DFT results

An O atom (bonded to 3 In; 3.72 Å from the defect) at an O vacancy holding two H (charge 0; as two H on metals; the missing O was bonded to 3 In and 1 Zn; nearest metals In at 2.0 Å, In at 2.1 Å, Zn at 2.5 Å, In at 2.6 Å and Zn at 3.2 Å) in amorphous oxide with a metal composition of In:Ga:Zn = 2:1:3 was studied in LAK on r2SCAN geometries (remark: such values missed their lab check; a learned potential made the glass), where its C_Q (e²qQ/h) of ¹⁷O equals 5.15 MHz.
Within harmonic transition-state theory on optB88-vdW//rev-vdW-DF2, CH3OH(ads) → CH3O(ads) + H(ads) on Ru(0001) with 1.3 nm⁻² of preadsorbed 2,3-dimethylbutadiene (1.59 nm² cell, dmbd: 2,3-dimethylbutadiene) (remark: the same calculation in rev-vdW-DF2 missed its lab check on clean surfaces' barriers; any barrier to entering the layer is left out) is found to have a log10(s_r) at 300 °C, with s_r the reactive sticking coefficient without blocking by the layer of -1.3.
Within r2SCAN+rVV10, a free-standing (100) film of 6 cation layers cut from polar orthorhombic (Pca21) Hf0.5Zr0.5O2 (polar axis c, Hf and Zr in alternate planes, 1×2 cell, bare, doped with 2 Lu for Hf and 1 O vacancy per 51 Å² cell, dopants in the middle layers) (remark: not checked against measurements; includes a rearrangement of a face) is found to have a ΔE_sol for host + bixbyite Lu2O3 → Lu-doped host + monoclinic HfO2 of 0.539 eV per Lu.
One impact of a neutral 25 eV Ar atom on clean amorphous InGaZnO4 surface (normal incidence, impact line 1.57 Å from a Ga atom 1.9 Å below the top and 1.76 Å from an O atom 2.2 Å below the top, slab at 0 K, at peak force on the projectile) was studied in PBEsol on r2SCAN geometries (remark: not checked against measurements; one trajectory, not a mean; a learned potential made the glass), where its potential energy change ΔE_pot from the resting slab and far-off projectile equals 4.83 eV.
Within DFT-HSE06, Ca on Zr's site next to Si on Zr's site in monoclinic ZrO2 [P21/c] (in its lowest form at each charge) (remark: not checked against measurements) is found to have a lowest eigenvalue of the elastic dipole tensor in charge state -2, with the Fermi level at the VBM (positive for lattice expansion) of -6.4 eV, a middle eigenvalue of the elastic dipole tensor, charge state -2, E_F at the valence band maximum (positive for lattice expansion) of 9.3 eV and an elastic dipole tensor, max. principal value (q = -2, E_F at VBM, > 0 for expansion) of 19.1 eV.
Within DFT-r2SCAN, Si on Pd's site in amorphous Pd80Si20 (mean over sites) (remark: not checked against measurements; a learned potential made the glass) is found to have a site-substitution energy against elemental bulk Si and Pd of -0.18 eV.
The recoil ejection of O from the surface of rearranged form of fluorinated wurtzite ZnO(10-10), with F (7.915 eV O recoil perpendicular to and away from the surface, site 1.75 Å below the outermost atom, 4 O–Zn surface bonds, cell area 1.34 nm², 0 K, one run) was studied in r2SCAN molecular dynamics, where its local magnetic moment in the atomic spheres of the O at 5.63 fs equals 0.00 Bohr magnetons, its local magnetic moment in the atomic spheres of the O at 11.93 fs equals 0.00 Bohr magnetons, its local magnetic moment in the atomic spheres of the O at 18.26 fs equals 0.00 Bohr magnetons, its local magnetic moment in the atomic spheres of the O at 27.92 fs equals 1.14 Bohr magnetons, its local magnetic moment in the atomic spheres of the O at 40.06 fs equals 1.30 Bohr magnetons and its local magnetic moment in the atomic spheres of the O at 55.95 fs equals 1.46 Bohr magnetons.
Within rev-vdW-DF2//r2SCAN+rVV10, the reaction Sn* + 4 F* + 2 iPrOH(g) → Sn vacancy + SnF2(OiPr)2(g) + 2 HF(g) at a top Sn atom (originally bonded to 5 O and 1 F) on fluorinated rutile SnO2(110), with 9.3 F per nm² (1.29 nm² cell) (remark: r2SCAN+rVV10 missed its lab check on which materials etch; sensitive to the slab's thickness) is found to have a net reaction energy per atom removed of 4.97 eV.
Within RPBE//rev-vdW-DF2, the reaction (Cp)* → CHCHCHCHCH* on Si-terminated Mo5Si3(110) is found to have an energy barrier for the surface reaction from the adsorbed initial state of 0.82 eV.
An O atom (bonded to 4 In at 2.12 to 2.52 Å) in amorphous ternary oxide containing indium and gallium in a mole ratio of 3 to 1 (quenched structure 8, no defects) was studied in r2SCAN with semicore states (remark: such values missed their lab check; a learned potential made the glass), where its C_Q (e²qQ/h) of ¹⁷O equals 2.10 MHz.
an O vacancy with added H near the interface of amorphous Al2O3 on amorphous InGa3Zn2O8 (1.2 Å into the amorphous Al2O3 from interface 1) was studied in DFT-HSE06 (remark: one site in one model; one charge is only metastable; the defect moves or rebonds away from this site; this method missed its lab check), where its thermodynamic transition level ε(+1/0) relative to the valence band maximum of amorphous InGa3Zn2O8 equals 4.74 eV and its thermodynamic transition level ε(+1/-1) relative to the valence band maximum of amorphous InGa3Zn2O8 equals 4.10 eV.
A Ga atom (bonded to 4 O; 2.34 Å from the defect) at interstitial H (charge -1; as H on metal; nearest metals In at 1.8 Å, Zn at 1.9 Å, Ga at 2.3 Å, In at 2.6 Å and In at 3.5 Å) in amorphous In-Ga-Zn oxide (In:Ga:Zn = 2:3:1) was studied in LAK on r2SCAN geometries (remark: such values missed their lab check; a learned potential made the glass; usually not the lowest form at this charge; includes a lasting rearrangement of the glass), where its NQCC C_Q for Ga-71 equals 19.5 MHz.